{"formula": "dissociation Rh(CH2CHCH2)(CO)* → Rh(CH2CHCH2)* + CO* on the Si-terminated RhSi(011) surface (MnP structure, axis setting b < a < c) precovered with 15.2 Si atoms per nm²", "case": "supercell area of 1.58 nm²", "xc": "optB88-vdW//rev-vdW-DF2", "remark": "the same calculation in rev-vdW-DF2 missed its lab check on clean surfaces' barriers; the surface itself rearranges; the clean surface's value is doubtful", "transition-state destabilization relative to the clean surface, both energies referenced to the gas (positive = less stable) [eV]": -0.64}
{"formula": "amorphous InZnO_x (In/Zn = 1/2)", "case": "In atom (bonded to 6 O; to 5 O without the defect; 3.63 Å from the defect) at an O vacancy (charge +2; the missing O was bonded to 5 Zn; nearest metals Zn at 2.0 Å, Zn at 2.1 Å, Zn at 2.1 Å, Zn at 2.5 Å and Zn at 2.5 Å)", "xc": "r2SCAN", "remark": "such values missed their lab check, which had only other elements; a learned potential made the glass; includes a lasting rearrangement of the glass", "¹¹⁵In quadrupolar coupling constant C_Q [MHz]": -104, "quadrupolar asymmetry": 0.87}
{"formula": "(101)-oriented alpha-cristobalite SiO2 with a silanol number of 4.9 OH/nm2 (all single silanols)", "case": "reaction Ga-O-H* + SiCl4 → Ga-O-SiCl3* + HCl (next cycle's ligand exchange; following O-H* + GaMe3 → O-GaMe2* + CH4 and then O-GaMe2* + H2O → O-GaMe(OH)* + CH4 and then O-GaMe(OH)* + H2O → O-Ga(OH)2* + CH4; the grafted Ga is bonded to one O and one OH of the surface), cell area 1.63 nm²", "xc": "r2SCAN+rVV10", "remark": "the saddle covers only part of the step; the starting surface has a lower form; charges from the smooth valence density", "effective Bader charge at the TS geometry of the O atom taking part in the reaction [e]": -1.33, "effective Bader charge at the TS geometry of the H atom taking part in the reaction [e]": 0.66, "effective Bader charge at the TS geometry of the Si atom taking part in the reaction [e]": 2.88, "effective Bader charge at the TS geometry of the Cl atom taking part in the reaction [e]": -0.71}
{"formula": "CF2 adsorbed on GaN(0001) with 3/4 ML F (three F per four top Ga atoms)", "case": "associative (non-dissociative) adsorption at 0.95 nm⁻²", "xc": "ωB97M-V//r2SCAN+rVV10", "remark": "not checked against measurements; the slab has an unscreened polarization field; a bond of the surface opens", "adsorbate binding energy E_b (more negative = stronger binding) [eV]": -2.00}
{"formula": "SiH2(NEt2)2 adsorbed on hydroxylated wurtzite ZnO(0001), with 5.6 bridging OH per nm²", "case": "coverage 0.69 per nm², intact", "xc": "r2SCAN+rVV10", "remark": "not checked against measurements; the slab has an unscreened polarization field; a bond of the surface opens", "adsorbate binding energy E_b (more negative = stronger binding) [eV]": -2.05}
{"formula": "fcc Cu Σ3(112)[1-10] symmetric tilt GB with Mo solute", "case": "replacing Cu, 3.19 solute atoms per nm²", "xc": "LDA + Landauer transport", "remark": "the same calculation in r2SCAN missed its lab check on pure metals' clean boundaries; what a magnetic solute adds depends strongly on the functional; the functionals differ on the solute's moment; may not be converged; its magnetic state is unsure", "RA of the spin-up channel alone [fΩ m²]": 2.20, "RA_↓ [fΩ m²]": 2.20}
{"formula": "Si(001)-(2×1) surface terminated with hydrogen except at the reaction site", "case": "those unreacted Si-H bonds that were held in place (13 per cell) around the step H2O(g) → OH* + H* (at the two atoms of one dimer (bare Si and bare Ge)), 2.4 nm² surface cell", "xc": "finite-field PBEsol", "remark": "not checked against measurements; each bond is taken as a local mode", "pre-reaction IR intensity summed over their stretching modes, with the field perpendicular to the surface [km/mol]": 168}
{"formula": "SiHI2/Si-terminated Mo3Si(110) with an Br precoverage of 7.4 nm⁻²", "case": "supercell area of 1.35 nm²", "xc": "rev-vdW-DF2", "remark": "the layer rearranges into a higher form than its reference, and a lower one may exist; an adsorbed state may be short-lived", "nearest-neighbour I_ads–Si_surf distance [Å]": 2.77, "nearest-neighbour Si_ads–Mo_surf distance [Å]": 2.60, "longest I-Si bond length in the adsorbate [Å]": 2.58, "Si-H bond length of the adsorbed species [Å]": 1.50}
{"formula": "gas-phase conversion of Mo(OH)3F3 to Mo(OH)4F2 via protonolysis by H2O with release of HF", "xc": "PBE0-D3(BJ)//ωB97X-D3(BJ)", "remark": "the same calculation in ωB97M-V missed its lab check on transition metals' reaction enthalpies", "ΔH_rxn at 298 K [kJ mol⁻¹]": 22.7}
{"formula": "clean Co(0001)", "case": "ordered monolayer of the sulfonic acid C6H6O3S (R-SO3H → RSO3* + ½ H2, R = phenyl), 3.17 molecules/nm², 1 per cell", "xc": "r2SCAN+rVV10 on rev-vdW-DF2 geometries", "remark": "not checked against measurements", "monolayer formation energy per molecule from the uncoated substrate and the vapor (negative values favorable) [eV]": -1.71, "work function of the bare surface [eV]": 5.11}
{"formula": "GeSi3", "sg": "P-4m2", "case": "Ce at the Ge position, ordered alloy", "xc": "r2SCAN with HSE06 band edges", "remark": "a charge may not be stable; this method missed its lab check on levels", "E_ZPL (hole capture, initial charge 0) [eV]": 0.47, "relaxation energy for hole capture in charge state 0 [eV]": 0.19, "mean phonon energy of the q → q + 1 hole-capture transition with q = 0 [meV]": 19, "lower bound on the electron–phonon coupling strength (Huang–Rhys S) for hole capture at defect charge 0": 9.9, "classical barrier for nonradiative hole capture in charge state 0 [eV]": 0.10, "FWHM at 300 K of the luminescence from hole capture by a centre of charge 0 [eV]": 0.24}
{"formula": "cubic Y2O3", "sg": "Ia-3", "case": "Sb on Y's site, charge +1, spin 1/2, on the Y site with 6 O at a mean 2.28 Å, about C3 symmetry, nucleus: Sb with 6 O at 2.12 to 2.22 Å, part of the defect and with the most spin", "xc": "r2SCAN on HSE06 geometries", "remark": "this charge is never the stable one", "¹²¹Sb quadrupolar coupling constant C_Q [MHz]": -31.5, "Voronoi atomic spin population ρ [electrons]": 0.269}